{"formula": "aqueous conversion of [Ni(OH)3(H2O)3]⁻ (distorted octahedral, triplet) to [Ni(OH)3(H2O)2]⁻ (square pyramidal, triplet)", "case": "water in the balanced reaction taken as liquid", "xc": "ωB97M-V/SMD//B3LYP-D4 with no outer waters", "remark": "not checked against measurements", "standard Gibbs energy change at 25 °C [kJ/mol]": -4.9}
{"formula": "a-Si3N4 surface bearing 4.3 NH2 groups and 4.3 NH groups per nm²", "case": "reaction Mo(CO)6 → Mo(CO)5* + CO, 1.16 nm² periodic slab model", "xc": "HSE06-D3(BJ)//r2SCAN+rVV10", "remark": "r2SCAN+rVV10 missed its lab check on barriers; its edge-sharing tetrahedra may be unusually reactive; one patch of a glass that a learned potential made; the slab has a lower form", "activation barrier (from the adsorbed state) [eV]": 1.16, "transition-state energy (relative to the separated reactants) [eV]": 0.49}
{"formula": "CH2NHC adsorbed on Ni(111)", "xc": "RPBE//rev-vdW-DF2", "remark": "the same calculation in rev-vdW-DF2 missed its lab check", "formation energy (against CH4(g), NH3(g) and H2(g)) [eV]": 4.03}
{"formula": "the reaction SiH2Cl2* → SiH2Cl* + Cl* on Co/Si-terminated CoSi(100) precovered with 8.5 Cl per nm²", "case": "1.17 nm² cell", "xc": "optB88-vdW//rev-vdW-DF2", "remark": "the same calculation in rev-vdW-DF2 missed its lab check on clean surfaces' barriers; the layer rearranges into a higher form than its reference, and a lower one may exist", "energy of the transition state relative to the gas-phase reactant [eV]": 2.89}
{"formula": "NH3 on Cl-precovered Mo(110) (5.3 Cl/nm²)", "case": "periodic surface cell of 1.12 square nanometres", "xc": "r2SCAN+rVV10//rev-vdW-DF2", "remark": "the same calculation in rev-vdW-DF2 missed its lab check on clean surfaces", "adsorption energy (negative if bound) [eV]": -1.04, "change in adsorption energy from the clean surface (positive if weaker) [eV]": 0.17}
{"formula": "the intermediate in the aqueous cleavage of the Si-O bond of Si(OSi(OH)3)F2-OSi(OH)3 (a cluster model of SiO2) by OH⁻", "case": "3 further explicit waters, etchant at 1 mol/L, associative path; at this point: adduct", "xc": "ωB97M-V/SMD//B3LYP-D4", "Si-O Wiberg bond order (bond to the leaving group)": 0.66, "intrinsic atomic orbital charge on the central Si [e]": 1.95, "intrinsic atomic orbital charge on the leaving O [e]": -1.02}
{"formula": "diamond cubic silicon", "case": "N–C complex (N_i–C_i), lowest-energy configuration for each charge state", "xc": "DD-r2SCAN", "lowest principal value of the elastic dipole (positive if it expands the crystal) (charge 0) [eV]": -0.4, "middle principal value of the elastic dipole (positive if it expands the crystal) (charge 0) [eV]": 6.5, "highest principal value of the elastic dipole (positive if it expands the crystal) (charge 0) [eV]": 24.9}
{"formula": "*Si2H6 → *SiH3SiH2 + *H on Ru(0001) predosed with oxygen to 5.9 atoms nm⁻²", "case": "periodic surface cell of 1.02 square nanometres", "xc": "r2SCAN+rVV10//rev-vdW-DF2", "remark": "the same calculation in rev-vdW-DF2 missed its lab check on clean surfaces' barriers; an adsorbate has partly split; it may split as it lands", "activation barrier from the adsorbed reactant [eV]": 0.06}
{"formula": "Pt(111), with a quarter layer of O in fcc hollows (2×2)", "case": "reaction RuCp2 → C10H9Ru* + H* (dissociative adsorption), 1.07 nm² simulation cell", "xc": "rev-vdW-DF2//r2SCAN+rVV10", "remark": "r2SCAN+rVV10 missed its lab check on barriers; a higher saddle may lie on the way; its electronic state is in doubt; the saddle covers only a later part of the step", "activation barrier (from the start of the path) [eV]": 0.01, "transition-state energy (relative to the separated reactants) [eV]": -0.77, "reverse barrier [eV]": 0.10, "overall barrier (largest rise from any state to a later one) [eV]": 0.01}
{"formula": "clean surface of amorphous InGaZnO4", "case": "etch step *In + *OH + HF(g) → *In-F + H2O(g) (HF turning OH into H2O, with its F going to In; once the site has reacted with 1 HF), in-plane supercell area: 1.16 nm2", "xc": "r2SCAN+rVV10", "remark": "one patch of a glass that a learned potential made", "zero-point correction to the activation barrier (from the adsorbed state) [eV]": -0.05, "zero-point correction to the transition-state energy (relative to the separated reactants) [eV]": 0.03, "zero-point correction to the adsorption energy before reaction [eV]": 0.08, "zero-point correction to the reaction energy (from the separated reactants to the separated products) [eV]": 0.00}
{"formula": "(10-10) face of AlN whose topmost Al atoms each carry one NH2 and whose topmost N atoms each carry one H", "case": "band of the symmetric N-H stretch of hydrogen-bonded NH2 bonded to Al (one mode per cell) at the reacting site after the step N-H* + Hf(NMe2)4 → N-Hf(NMe2)3* + HNMe2, slab model with a cell area of 0.9 nm²", "xc": "rev-vdW-DF2", "remark": "the product may have lower forms", "mean length of the stretching bonds [Å]": 1.027}
{"formula": "alpha-quartz silica", "sg": "P3221", "case": "interstitial N (N_i), total magnetic moment 1 μB for q = -2 and 0 μB for q = -3, metastable configuration at q = -2", "xc": "DD-r2SCAN", "remark": "one charge is never the lowest (negative U); an unsure charge correction; such values missed their lab check", "vertical emission energy if radiative (electron capture at charge -2) [eV]": 0.53, "vertical photoionization energy (electron release from charge -3) [eV]": 5.23, "vertical emission energy if radiative (hole capture at charge -3) [eV]": 5.35, "vertical photoionization energy (hole release from charge -2) [eV]": 10.05}
{"formula": "corundum (alumina)", "case": "Rh atom occupying an Al lattice site (Rh_Al)", "xc": "HSE06", "remark": "less sure for a partly filled d or f shell; the host's gap may be too narrow", "transition level above valence band (-2/-4) [eV]": 7.67, "transition level below conduction band (-2/-4) [eV]": 0.44}
{"formula": "Bi2Rb", "sg": "Fd-3m", "case": "r2SCAN lattice parameters and atomic positions", "xc": "r2SCAN + SOC", "remark": "without dispersion, so weakly bound layers or chains may lie too far apart", "mean Fermi velocity [×10⁵ m/s]": 8.79}
{"formula": "titanium trialuminide", "sg": "I4/mmm", "case": "interstitial F (F_i), HF/H2 atmosphere at 1 bar per gas, in the absence of compound formation", "xc": "r²SCAN", "remark": "not checked against measurements", "log10 of the solubility in F atoms per host atom (100 °C)": -22.3, "log10 of the solubility in F atoms per host atom (400 °C)": -14.2, "log10 of the solubility in F atoms per host atom (800 °C)": -10.4}
{"formula": "hydroxylated monoclinic HfO2(-111), with 2.3 terminal OH and 2.3 bridging OH per nm²", "case": "band of the Hf-O stretch of OH bonded to Hf (mixed with the torsion of OH bonded to Hf; one mode per cell) at the reacting site before the step OH* + CF3COOH → O2CCF3* + H2O, 1.3 nm² cell", "xc": "r2SCAN+rVV10", "remark": "not checked against measurements", "infrared intensity (per cell, field normal to the surface) [km/mol]": 2.7}
{"formula": "reaction Co(Cp)* → Co* + (Cp)* on Co(0001)", "xc": "harmonic transition-state theory on optB88-vdW//rev-vdW-DF2", "remark": "the same calculation in rev-vdW-DF2 missed its lab check on barriers; the saddle has no imaginary mode on a rigid slab", "log10 of the forward rate constant in s⁻¹ (200 °C)": 5.8, "log10 of the forward rate constant in s⁻¹ (300 °C)": 6.9, "log10 of the forward rate constant in s⁻¹ (400 °C)": 7.6, "log10 of the backward rate constant in s⁻¹ (300 °C, per site at unit coverages)": 9.0}
{"formula": "bare Cu(111)", "case": "ordered monolayer of the sulfonic acid C4H10O3S (R-SO3H → RSO3* + ½ H2, R = butyl), 3.64 molecules per nm², 1 per cell", "xc": "rev-vdW-DF2", "remark": "this kind of calculation missed its lab check; such tilts were far too large", "tilt of the tails from the surface normal [degrees]": 47}
{"formula": "RhCp(CO)2 adsorbed on Rh(111) precovered with 10.2 O per nm²", "case": "periodic surface cell of 1.57 square nanometres", "xc": "rev-vdW-DF2", "net Bader charge on the adsorbate [e]": 0.33, "work function change on adsorption [eV]": -1.13, "highest harmonic wavenumber of the adsorbate [cm-1]": 3165}
{"formula": "the gas-phase dissociative electron attachment e⁻ + YHEt2 → YHEt + C2H5⁻", "xc": "PBE0-D3(BJ)//ωB97X-D3(BJ)", "remark": "not checked against measurements", "thermochemical threshold energy at 0 K [eV]": 3.10}
{"formula": "bulk GaAs (F-43m) in which Al substitutes for 6.25% of the Ga (N_Al = 1.4×10²¹ cm⁻³)", "case": "periodically doped with neutral impurities, r2SCAN cell parameters from before doping, excluding SOC", "xc": "HSE06 on r2SCAN geometries", "remark": "not checked against measurements", "number of free carriers per dopant in the host's bands": 0.00, "computed band gap of the undoped host [eV]": 1.300, "computed gap between the doped cell's filled and empty bands (at the sampled k-points) [eV]": 1.392}
{"formula": "unsupported (001) thin film of brookite-phase TiO2 with 6 cation layers", "case": "indexed with a = 9.2 Å, b = 5.4 Å, c = 5.1 Å, 2 × (O → 2 F) per 50 Å² surface cell on each side", "xc": "one-shot HSE06 on r2SCAN+rVV10 orbitals and geometries", "remark": "not checked against measurements; one-shot gaps come out too wide in this compound; the k-mesh can miss a band edge", "electron affinity (face with the higher vacuum level) [eV]": 4.65, "electron affinity (face with the lower vacuum level) [eV]": 4.39, "computed band gap (counting any surface states) [eV]": 4.26}
{"formula": "cyclo[C(CH3)(SiH2)CHCHCHCH] adsorbed on Sc/Si-terminated ScSi(010) (axes c < a < b)", "xc": "rev-vdW-DF2", "remark": "this method missed its lab check; the program warned about an electronic state", "formation energy (against CH4(g), SiH4(g) and H2(g)) [eV]": 4.76}
{"formula": "the reaction AlFI* → AlI* + F* on Al/Ni-terminated NiAl(110)", "xc": "harmonic transition-state theory on r2SCAN+rVV10//rev-vdW-DF2", "remark": "the same calculation in rev-vdW-DF2 missed its lab check on barriers", "log10 of the forward rate constant in s⁻¹ (200 °C)": 3.7, "log10 of the forward rate constant in s⁻¹ (300 °C)": 5.3, "log10 of the forward rate constant in s⁻¹ (400 °C)": 6.5, "log10 of the backward rate constant in s⁻¹ (300 °C, per site at unit coverages)": 12.0}
{"formula": "aqueous [La(C6H5O7)(H2O)6]", "case": "tricapped trigonal prismatic, singlet, ligand bound by 3 carboxyl O, protonated at alcohol O; ligand, in any protonation state: citrate", "xc": "B3LYP-D4/C-PCM with 12 explicit outer waters", "mean bond length from La to the ligand's carboxyl O [Å]": 2.595, "mean bond length from La to water [Å]": 2.693, "number of hydrogen bonds donated to the outer waters": 9, "number of hydrogen bonds accepted from the outer waters": 11}
{"formula": "aqueous conversion of [As(OH)3] and C2H2O4 into [As(C2O4)(OH)] with elimination of 2 H2O", "case": "ligand, in any protonation state: oxalate", "xc": "PBE0-D3(BJ)/SMD//B3LYP-D4 with no outer waters", "remark": "not checked against measurements, and ωB97M-V/SMD's mean absolute error on binding constants is 8.1 log units", "log10 of the equilibrium constant at 25 °C": -0.1}
{"formula": "cubic yttrium oxide", "case": "Si atom occupying an Y lattice site (Si_Y), charge +1, C2 symmetry, local vibrational mode: the highest of 4", "xc": "r²SCAN", "share of the mode's kinetic energy (on the defect's Si)": 0.47, "share of the mode's kinetic energy (on an O 1.69 Å from the defect's Si, the highest in share of 4 such)": 0.17, "share of the mode's kinetic energy (on an O 1.69 Å from the defect's Si, the 2nd highest in share of 4 such)": 0.17, "share of the mode's kinetic energy (on an O 1.69 Å from the defect's Si, the 3rd highest in share of 4 such)": 0.06, "share of the mode's kinetic energy (on an O 1.69 Å from the defect's Si, the 4th highest in share of 4 such)": 0.05, "angle of the motion from a ⟨100⟩ direction (for the defect's Si) [degrees]": 20}
{"formula": "polar orthorhombic (Pca21) HfO2 with Ca on 3.12% of the cation sites and compensating vacancies on 1.56% of the O sites", "case": "(111) film at +3% biaxial strain, one quasi-random Hf31CaO63 cell, single domain, axis 1 the long one and 3 along the polarization as counted from fluorite", "xc": "PBEsol", "remark": "not checked against measurements", "piezoelectric constant e31 [C/m²]": -2.74, "piezoelectric constant e32 [C/m²]": -1.93, "piezoelectric constant e15 [C/m²]": -0.44, "piezoelectric constant e24 [C/m²]": 0.80}
{"formula": "α-quartz germanium dioxide", "case": "N atom occupying an O lattice site (N_O), charge 0, spin 1/2, about C1 symmetry, nucleus: Ge with 3 O at 1.74 to 1.75 Å and 1 N at 1.82 Å, 1.82 Å from the atom with the most spin, mean of 2 alike", "xc": "DD-PBE0 on HSE06 geometries", "remark": "the isotropic part lacks core polarization", "isotropic ⁷³Ge hyperfine coupling a [MHz]": 23.6, "axial ⁷³Ge hyperfine coupling b (A∥ = a + 2b) [MHz]": -0.58}
{"formula": "a-In–Ga–Zn–O with cation ratio In:Ga:Zn = 3:1:2", "case": "O atom (bonded to 3 In and 1 Ga; 3.26 Å from the defect) at an O vacancy (charge +2; the missing O was bonded to 1 In, 1 Ga and 2 Zn; nearest metals Zn at 2.3 Å, In at 2.7 Å, Zn at 2.7 Å, Ga at 2.9 Å and Ga at 3.3 Å)", "xc": "r²SCAN", "remark": "such values missed their lab check; a learned potential made the glass", "quadrupole coupling C_Q of ¹⁷O [MHz]": 3.51, "field-gradient asymmetry η": 0.61}
{"formula": "amorphous indium-zinc oxide (1:3 In:Zn)", "case": "Zn atom (bonded to 4 O; 3.58 Å from the defect) at an O vacancy holding two H (charge 0; as two H on metals; the missing O was bonded to 1 In and 3 Zn; nearest metals Zn at 2.1 Å, Zn at 2.1 Å, Zn at 2.3 Å, In at 2.3 Å and Zn at 3.2 Å)", "xc": "LAK on r2SCAN geometries", "remark": "such values missed their lab check; a learned potential made the glass", "quadrupole coupling C_Q of ⁶⁷Zn [MHz]": 22.9}
{"formula": "O-deficient, Mg-doped monoclinic Hf0.5Zr0.5O2 (P21/c), 6.25% of cation sites holding Mg and 3.12% of O sites empty for charge neutrality", "case": "relaxed lattice parameters and positions (zero stress), one Hf15Zr15Mg2O62 SQS, no configurational averaging", "xc": "r²SCAN", "remark": "not checked against measurements", "shortest edge of the pseudocubic cell [Å]": 5.139, "middle edge of the pseudocubic cell [Å]": 5.171, "longest edge of the pseudocubic cell [Å]": 5.308}